PBEsol run on Hg5S2SeTe2 (I-4m2) finished: formation energy from the elements = -0.16 eV per atom
HSE06 run on monoclinic SnPb4SeTe4 (No. 12) finished: formation energy from the elements = -0.45 eV per atom
r2SCAN+D3(BJ) run on rhombohedral Ca3AtI5 (No. 146) finished: formation energy from the elements = -2.08 eV per atom
r²SCAN run on monoclinic SiGe3N4 (No. 6) finished: formation energy from the elements = -0.27 eV per atom
r²SCAN run on orthorhombic LaGaOS2 (No. 57) finished: formation energy from the elements = -2.17 eV per atom
PET-OMat-S+D3(BJ) (machine-learned potential) run on trigonal Mg2Hg2SSe3 (No. 156) finished: formation energy from the elements = -0.71 eV per atom
MS-PBEl run on trigonal CsKPF6 (No. 156) finished: formation energy from the elements = -2.35 eV per atom
MACE-MPA-0 (machine-learned potential) run on trigonal CdGeTeO6 (No. 149) finished: formation energy from the elements = -1.46 eV per atom
r²SCAN run on tetragonal CsMgP (No. 129) finished: formation energy from the elements = -0.78 eV per atom
RPA@r2SCAN run on La2Rh3Ge (R-3m) finished: formation energy from the elements = -0.76 eV per atom
PET-OMat-S (machine-learned potential) run on orthorhombic TaNbN2 (No. 38) finished: formation energy from the elements = -1.09 eV per atom
HSE06 run on orthorhombic SrCaCdAsSb (No. 36) finished: formation energy from the elements = -1.03 eV per atom